Compound; Space group; System; Theory; Result; measured
C15 Fe2Zr; Fd-3m; -; DFT-r2SCAN; magnetic moment 1.19 μB/atom; saturation moment per atom 1.07 μB (C15)
LaSi3N5; P212121; -; DD-r²SCANH with spin-orbit coupling; smallest vertical gap relative to the band gap Eg, both from DD-r2SCANH 0.07 eV; -
spinel Ga2ZnO4; -; temperature: 300; self-consistent phonons (a learned potential corrected by r²SCAN, on DFT's structure as the potential relaxed it when warm); "SCPH lowest static phonon frequency of the superlattice at 300 K with an interatomic potential corrected to the r2SCAN level 89 cm⁻¹; static frequency of the softest cell-doubling mode at 300 K (SCPH, r2SCAN-corrected potential) 89 cm⁻¹; static frequency of the lowest Γ-point optical phonon at 300 K from SCPH with an r2SCAN-corrected potential 130 cm⁻¹; SCPH anharmonicity parameter σ at T = 300 K with an interatomic potential corrected to the r2SCAN level 0.23; mean atomic volume at 300 K by SCPH with an r²SCAN-corrected machine-learned force field 10.42 Å3/atom; vibrational free energy F_vib at T = 300 K (SCPH, r²SCAN-corrected ML potential) 46.6 meV per atom"; -
Ag3In; P63/mmc; -; DFT-r2SCAN; "D_calc 9.92 g/cm^3; E_compound − E_competing phases -2 meV per atom; E_coh 2.81 eV/atom; total density of states (TDOS) at EF 0.31 per eV per atom"; -
PdHg2F4; Immm; -; DFT-r2SCAN; electronic contribution to the dielectric constant 4.01; -
S2I2; C2; -; DFT-r2SCAN; static dielectric constant ε0 7.9; -
CuLa3GeO7; P63; -; DFT-r2SCAN; static dielectric constant ε0 21.0; -
Al2Au2Sr; P4/nmm; -; DFT-r2SCAN; bulk resistivity at room temperature 24.4 μΩ·cm; -